First-principles data

According to DFT (r2SCAN), Au1 Pd1 Ta5 V1 in Pmm2 (m/n superlattice, m = 3, n = 3) has a mean Pd–neighbor distance (12 nearest neighbors) of 2.869 Å.